Simulation summary

We ran PBE0-D3(BJ)/SMD//B3LYP-D4 on the Si(SiH$_{3}$)$_{3}$–Cl + H$_{3}$PO$_{4}$ reaction in water (Si–Cl cleavage, cluster model of Si following a halogen etch) (microsolvated by 3 extra waters, 1 mol/L etchant, associative route) (remark: this method missed its lab check; no saddle was found, so a constrained structure stands in for it) and found that its G$_{rel}$(TS2) at 25 °C (Si–Cl bond rupture, isolated reactants = 0) is 73.1 kJ mol⁻¹.
When HF$_{2}$⁻-induced rupture of the Ge–Ge bond in the model SiGe cluster GeH(SiH$_{3}$)$_{2}$-GeH$_{3}$ in water (direct mechanism with no adduct intermediate, 3 additional explicit waters, etchant concentration 1 mol/L) is calculated with PBE0-D3(BJ)/SMD//B3LYP-D4 (remark: this method missed its lab check; no saddle was found, so a constrained structure stands in for it; a structure keeps a stray imaginary mode), the ΔG(TS2, Ge–O formation + H transfer) vs. separated reactants at 25 °C is 168.0 kJ mol⁻¹.
We ran ωB97M-V/C-PCM//B3LYP-D4 on ethylenediamine-assisted hydrolysis of the Si–Ge bond in SiH$_{2}$(GeH$_{3}$)-GeH$_{3}$ (SiGe cluster model) in aqueous solution (microsolvated by 3 extra waters, 1 mol/L etchant, associative route) (remark: this method missed its lab check; no saddle was found, so a constrained structure stands in for it) and found that its G$_{rel}$(TS2) at 25 °C (Si–Ge bond rupture, isolated reactants = 0) is 60.2 kJ mol⁻¹.
We ran DLPNO-CCSD(T)/CBS//B3LYP-D4 plus ωB97M-V/SMD solvation on B–N bond cleavage in B(OH)$_{2}$-NHSiH$_{3}$ (a cluster model of SiBN) by F⁻ in aqueous solution (microsolvated by 3 extra waters, 1 mol/L etchant, associative route) (remark: this method missed its lab check; in ωB97M-V/SMD it lies below a neighboring minimum, so is no barrier from that side) and found that its G(TS2) − G(separated reactants) for H transfer at 25 °C is 70.0 kJ mol⁻¹.
When the attack of HF(aq) that breaks the Si–N bond of Si(NH$_{2}$)$_{3}$-NHSi(NH$_{2}$)$_{3}$ (a cluster representing silicon nitride) (microsolvated by 3 extra waters, 1 mol/L etchant, associative route) is calculated with PBE0-D3(BJ)/SMD//B3LYP-D4 (remark: this method missed its lab check; in ωB97M-V/SMD it lies below a neighboring minimum, so is no barrier from that side), the G(TS2) − G(separated reactants) for H transfer at 25 °C is -17.3 kJ mol⁻¹.
When the aqueous cleavage of the Si-O bond of Si(OH)3-OAs(OH)2 (a cluster model of arsenic-doped oxide) by water (in neat water with 3 additional explicit waters, associative route) is calculated with ωB97M-V/C-PCM//B3LYP-D4 (remark: this method missed its lab check; in ωB97M-V/SMD it lies below a neighboring minimum, so is no barrier from that side), the G(TS2) − G(separated reactants) for H transfer at 25 °C is 71.8 kJ mol⁻¹.
We ran ωB97M-V/SMD//B3LYP-D4 on Ge-Si bond breaking by H2O in the water-solvated GeH$_{3}$-SiH$_{3}$ cluster model of SiGe (direct pathway with no adduct intermediate, in pure water, 3 extra water molecules treated explicitly) (remark: this method missed its lab check; in ωB97M-V/SMD it lies below a neighboring minimum, so is no barrier from that side) and found that its ΔG(TS2, 2 H transfers) vs. separated reactants at 25 °C is 177.9 kJ mol⁻¹.
When Ga–P oxidation by Br$_{2}$(aq) in GaP modeled as the GaCl$_{2}$(H$_{2}$O)-PH$_{2}$ cluster (with 3 extra water molecules treated explicitly, 1 mol L⁻¹ etchant, oxidation via a multistep mechanism) is calculated with ωB97M-V/SMD//B3LYP-D4 (remark: this method missed its lab check; in ωB97M-V/SMD it lies below a neighboring minimum, so is no barrier from that side; includes the metal's uptake of water; the metal may hold too few waters), the G$_{rel}$(TS2) at 25 °C (Ga–P bond rupture, isolated reactants = 0) is -147.8 kJ mol⁻¹.